First-principles data

LiNbWO6 (P-421m), (100) surface, 9.4 Å film; sX-LDA; CBM depth below vacuum 4.96 eV
Nb3Mo3CoAl (R3); r2SCAN meta-GGA; density of electronic states g(E) within roughly 0.4 eV on either side of the Fermi level 0.820 states/eV per atom; DOS spin polarization near EF 9.87 %; highest spin magnetic moment among all atomic sites 1.692 μB
rhombohedral CdO3Sn; HLE17; theoretical maximum bandgap in the neighbourhood of the Fermi energy 1.994 eV; theoretical electronic gap between occupied and empty levels 1.994 eV [expt.: band gap = 3.07 eV (ilmenite)]
MnPt2Se6, atomically thin sheet; HSE06 hybrid DFT; CBM depth below vacuum 4.91 eV
monoclinic ordered In0.6Ga0.4As (C2, no. 5), (1 0 0) surface plane, 9.4 Å thick film; DFT (PBEsol); specific surface energy 0.86 J/m2
trigonal C3SiTiW (P3m1, no. 156), (11-20) surface plane, 7.9 Å thick film; DFT (PBEsol); specific surface energy 2.07 J/m2
Ti2CSb (P63/mmc), (10-10) surface, 11.1 Å film; HSE06 hybrid DFT; theoretical band gap 0.00 eV
rhombohedral C7Cr3Ta4 (R3, no. 146), vanadium-on-tantalum substitution (site 1 of 2), substituted fraction x = 1/8; r2SCAN meta-GGA; density of electronic states g(E) within roughly 0.4 eV on either side of the Fermi level 0.316 states/eV per atom; DOS spin polarization near EF 12.87 %; net spin magnetization integrated over the cell 13.75 μB; highest spin magnetic moment among all atomic sites 2.322 μB
trigonal Ga5In3Se7Te (P3m1, no. 156), neutral indium vacancy (site 2 of 3), supercell size: 48 atoms, reference: pure elements; rVV10; ΔEf 1.89 eV
monoclinic Al2GeO9Ti2 (C2/m, no. 12), fluorine-on-oxygen substitution (site 1 of 7), substituted fraction x = 1/18; r2SCAN meta-GGA; substitution energy 0.35 eV
HfV4W4 (Imm2); DFT (PBEsol); density of electronic states g(E) within roughly 0.4 eV on either side of the Fermi level 1.020 states/eV per atom; E_mix (ref. Hf5W4 and V5W4, both I4/mmm) 40.05 meV per atom
cubic CuSbTe (P2_13, no. 198), chlorine-on-tellurium substitution, substituted fraction x = 1/8; r2SCAN meta-GGA; lattice parameter a 6.546 Å; ⟨d⟩ from the doped site to its 4 NNs 2.851 Å; volume change per atom -0.206 %
tetragonal CoHfSi2Zr (I-4m2, no. 119); DFT (PBEsol) (remark: doubtful: it relaxed to a cell whose proportions differ from the given one's by over 8%); total magnetic moment per atom 0.19 μB/atom
orthorhombic ordered Sn0.75Ge0.25O2 (Pmmm, no. 47), neutral tin vacancy (site 1 of 3), supercell size: 24 atoms, reference: pure elements; DFT (PBEsol); ΔEf 12.19 eV
CoAg3Cu2 (P3m1), (11-20) surface, 6.8 Å film; HSE06 hybrid DFT; total magnetic moment per atom 0.34 μB/atom
BaPd6Sb4 (P-6m2), neutral Sb vacancy (6-fold site), 33-atom cell, from the pure elements; OFR2 (remark: doubtful: it includes the strain energy of another functional's geometry); ΔEf 1.57 eV
tetragonal Fe4Pt (I4/m, no. 87), (1 1 0) surface plane, 4.6 Å thick film; HISS; theoretical band gap 0.00 eV
Ti2Co, (001) film, about 10 Å thick ({100} on the underlying cubic axes), with Zr for the outermost Ti; MS-PBEl; total magnetic moment per atom 0.63 μB/atom
Hf5Zr2N7 (I4/mmm), Pb substituting for Hf (site 1 of 3), 20% Pb; v2-sregTM; density of electronic states g(E) within roughly 0.4 eV on either side of the Fermi level 0.246 states/eV per atom
trigonal Ga3PSb2 (P3m1, no. 156), (11-20) surface plane, 8.3 Å thick film; DFT (PBEsol); nearest-neighbor distance averaged over all atoms 2.489 Å; slab thickness between the outermost nuclei 7.166 Å; closest atom–atom distance 2.321 Å
orthorhombic InO4Sb (Cmmm, no. 65); SCAN0; theoretical band gap 3.48 eV
tetragonal Mo5Ta4 (I4/mmm, no. 139); DFT (PBEsol); lowest q = 0 optical phonon frequency ν_opt (minus sign if imaginary) 114.7 1/cm
hexagonal CGa2Ti6 (P-62m, no. 189), niobium-on-titanium substitution (14-fold site), substituted fraction x = 1/18; r2SCAN meta-GGA; substitution energy 0.34 eV
tetragonal Cu2PdTi2 (P4/nmm, no. 129), (1 1 0) surface plane, 6.7 Å thick film; HSE06 hybrid DFT; density of electronic states g(E) within roughly 0.2 eV on either side of the Fermi level 0.481 states/eV per atom